Computed values

Crystal; Space group; Case; Theory; Remark; Result
PtMg7; Fm-3m; -; SevenNet-l3i5 (machine-learned potential); -; volume 20.0 Å³/atom
Rb2PbTe2; Ibam, no. 72; -0.75% equibiaxial strain in (001); HSE06; -; "lattice constant a 8.417 Å; lattice constant b 14.60 Å; lattice constant c 7.709 Å; density 4.441 g/cm³; mean distance to the nearest neighbour 3.342 Å; shortest distance from Te to its first shell of neighbours 3.145 Å"
Fe2Pd3Au; P4/mmm; spins ferromagnetic; r2SCAN; -; "density of states within about 0.4 eV of the Fermi level 0.636 states/eV per atom; spin polarisation near the Fermi level -59.21 %; largest spin moment on one atom 3.237 μB"
Ti5In; Cmmm, no. 65; uniaxial strain ∥ [010]: +0.75%; PBEsol; -; "density of states within about 0.2 eV of the Fermi level 1.341 states/eV per atom; energy relative to the unstrained cell 0.017 meV/atom; uniaxial stress, positive in tension 0.376 GPa"
InCu7O4; C2/m, no. 12; -; r2SCAN; -; volume 14.2 Å³/atom
O; P42/mnm; -; rev-vdW-DF2; -; volume 17.7 Å³/atom
GaAl5SbAs5; Pmm2, no. 25; under +1.5% shear between [100] and [010]; PBEsol+D3(BJ); -; hole mass (harmonic mean over directions) 0.223 m_e
CsKTi2O12I2; C2; +2.4% biaxial strain in the (001) plane; PET-MAD-S 1.6+D3(BJ) (machine-learned potential); -; volume 16.8 Å³/atom
Ga2Al2AsSb3; Fmm2, no. 42; Aem2 site ordering; r²SCAN50; doubtful: it includes the strain energy of another functional's geometry; energy relative to the Pmm2 order -4.163 meV/atom
In4GaP5; I-4, no. 82; -; r²SCAN+SOC; -; volume 24.5 Å³/atom
MgLa2FeO6; C2/m, no. 12; under an applied pressure of 6 GPa; HSE06; -; largest spin moment on one atom 1.910 μB
V2Fe2PtNi3; I4mm, no. 107; -; PET-OMat-S (machine-learned potential); without LO-TO splitting; highest zone-center phonon 290 cm-1
InSbTe2; R3m, no. 160; -; rVV10; -; formation energy -0.15 eV/atom
PbSi5Ge6; P3m1; -; r2SCAN; -; volume 22.8 Å³/atom
Na3CrH6; C2/m, no. 12; -; PBEsol; -; formation energy -0.15 eV/atom
Ni4In5; I4/mmm, no. 139; -; PBEsol; doubtful: the cell is unstable against strain in DFT; "elastic constant C11 152.3 GPa; elastic constant C12 86.94 GPa; elastic constant C13 86.20 GPa; elastic constant C33 137.8 GPa; elastic constant C44 -28.95 GPa"